Calculated properties

Formula; Symmetry; System; Theory; Remark; Lowest zone-centre optic mode frequency (negative when imaginary) [cm⁻¹]
AlNi2Pd; P4/mmm, no. 123; uniaxially strained by -1% along [001]; EAM (force field); -; 123.7
PbSi3CGe3; Pmm2; +3.6% biaxial strain in the (100) plane; r²SCAN; -; 78.20
CH4; I-43m, no. 217; 2 GPa; HSE06+D3; doubtful: the pseudopotential, basis or grid may have caused an error; 231.7
wurtzite CdTe; P63mc; +3% biaxial strain in the (11-20) plane, other dimensions held; SevenNet-l3i5 (machine-learned potential); -; 29.79